First-principles data

With r2SCAN+rVV10, we obtain for monoclinic ScGe3Te6 [P21/m, No. 11] a compression modulus of 25 GPa.
With r2SCAN+rVV10, we obtain for monoclinic Cd2P3Cl [C2/c, No. 15] an enthalpy of formation of -0.50 eV atom⁻¹.
With r2SCAN+rVV10, we obtain for Tl2TeS4 [C2/m] a cell volume per atom of 26.3 Å³ per atom.
Calculations on the (001) surface of AuIn3O6 [C2/m] with DFT-r2SCAN yield a γ_surf of 0.38 J/m^2.
With DFT-r2SCAN, we obtain for tetragonal Mo2LaSi2C [P4/mmm, No. 123] a cell volume per atom of 16.4 Å³ per atom.
Calculations on a (001) slab of orthorhombic CuGeAsTe [Pca21, No. 29] with DFT-r2SCAN yield a γ_surf of 0.45 J/m^2.
Calculations on tetragonal SnGa4Sb2Se [I-42m, No. 121] with HSE06 with spin-orbit coupling where it matters, averaged at 300 K, over all directions yield a HSE06 mean hole effective mass m_h* of 0.36 m0.
With DFT-r2SCAN, we obtain for CrZr24W7N48 [Cm] a compression modulus of 188 GPa.
Calculations on Ru7IrO16 [Immm] with DFT-r2SCAN (remark: 52% if the elements aren't told apart) yield a fractional area of the dominant set of symmetry-equivalent faces on the Wulff polyhedron of 45 %.
With DFT-r2SCAN, we obtain for a (001) slab of orthorhombic ZrAs2 [Pnma, No. 62] (remark: perhaps lowered by a distortion) a γ_surf of 1.06 J/m^2.
Calculations on Pd5Al3 [I4/mmm] with DFT-r2SCAN yield a total magnetic moment per atom of 0.00 μ_B/atom.
Calculations on monoclinic ZrNa2Se3 [C2/m, No. 12] with r2SCAN+rVV10 yield a compression modulus of 42 GPa.